Simulation summary

Formula, Space group, Functional, Result
Se2S, C2, diffusion Monte Carlo on cohesion (with LDA's fixed nodes), DMC cohesive energy 2.54 eV/atom
LuAg3Br6, P2/m, r2SCAN+rVV10, cell volume per atom 27.5 Å³/atom
Ba4Ni2O7, C2/m, DFT (r2SCAN), computed energy gap 0.00 eV
V3MnC2, Pc, DFT (r2SCAN), formation energy per atom -0.42 eV/atom